Calculated properties

DFT-r2SCAN gives BiPd₂Ca in Pmmn a states at Fermi level with spin-orbit coupling of 0.46 per eV per atom.
DFT-r2SCAN gives Ti₃HfC₂Sb₂ in P3m1 a states at Fermi level with spin-orbit coupling of 0.63 per eV per atom.